DFT results

* Si4As3NO2 (space group P1): SevenNet-0 (machine-learned potential) θD from the mean sound velocity 286.5 K
* orthorhombic BaNi2Zn3 (space group Cmcm): SevenNet-l3i5 (machine-learned potential) θD from the mean sound velocity 229.8 K
* orthorhombic HfRhSi (space group Pnma): r2SCAN θD from the mean sound velocity 417.3 K
* monoclinic Au3Zn8 (space group C2/m): PET-OMat-S (machine-learned potential) θD from the mean sound velocity 169.7 K
* Rh2AgZn3 (space group Cmmm): PBEsol θD from the mean sound velocity 368.6 K
* triclinic YSeS (space group P1): HSE06 θD from the mean sound velocity 288.4 K
* orthorhombic Ti6AuGa5 (space group Immm): PBEsol θD from the mean sound velocity 392.1 K
* monoclinic LaBiO4 (space group C2/c): PBEsol θD from the mean sound velocity 354.5 K
* monoclinic ordered Zn0.2Cd0.8S0.4Te0.6 (space group Cm): Stillinger-Weber (force field) θD from the mean sound velocity 230.0 K
* monoclinic Mg6SSe5 (space group C2/m): r2SCAN θD from the mean sound velocity 423.7 K
* monoclinic Ta5Pt (space group C2/m): PBEsol θD from the mean sound velocity 279.6 K
* Cu2CdSiO4 (space group Pmn21): SevenNet-0 (machine-learned potential) θD from the mean sound velocity 301.1 K
* triclinic Tl5In3Zr2Te8 (space group P1): MACE-MPA-0 (machine-learned potential) θD from the mean sound velocity 105.7 K
* monoclinic K2SCl6 (space group C2/m): PBEsol θD from the mean sound velocity 218.2 K
* TaNb5Mo6 (space group Immm): PBEsol θD from the mean sound velocity 384.6 K
* orthorhombic Ti2CoGe (space group Pmc2_1): PET-OMat-S (machine-learned potential) θD from the mean sound velocity 414.7 K